DFT results

compound & space group & case & functional & remark & result \\
\hline
(0 1 0)-oriented Sc$_4$NS surface & C2/m, monoclinic & 6.7 Å thick film & DFT (LDA) & doubtful: it includes the strain energy of another functional's geometry & surface energy 1.69 J/m² \\
Ta3Pd7Au2 & I4/mmm & W substituting for Ta (next to 12 Pd), 1 in 6 & DFT-r2SCAN & - & lattice constant a 3.932 Å; lattice constant c 24.10 Å; mean distance from the doped site to its 12 nearest neighbours 2.773 Å; change in volume per atom -0.440 % \\
ordered Zr$_{0.5}$Ti$_{0.5}$PtSi & Pmc2$_1$, orthorhombic & Cu replacing Pt (next to 2 Pt, 4 Si, 4 Ti and 2 Zr), on 1 of 8 sublattice sites & DFT-r2SCAN & - & lattice constant a 3.850 Å; lattice constant b 7.426 Å; lattice constant c 6.493 Å; mean distance from the doped site to its 12 nearest neighbours 2.762 Å; change in volume per atom -0.722 % \\
Mg4IrPtIn2 & P-6m2 & - & DFT-HSE06 & - & calculated band gap 0.00 eV \\
Ga$_6$Al$_2$N$_3$As$_5$ & P1, triclinic & neutral As self-interstitial, 32-atom cell, μ$_i$ = μ$_i$(pure element) & DFT (LDA) & doubtful: it includes the strain energy of another functional's geometry & defect formation energy 2.17 eV \\
SnSiGe2 & Pmc21 & (010) surface, 7.1 Å film, hydrogen-capped & DFT-HSE06 & - & electron affinity 3.47 eV \\
BiSb$_5$Se$_9$ & P31m, trigonal & - & rev-vdW-DF2 & - & energy of formation -0.28 eV per atom \\
cubic Laves phase UIr$_2$ & - & Zr replacing U, on 1 of 8 sublattice sites & DFT-HSE06 & doubtful & net spin moment of the cell 15.31 μB \\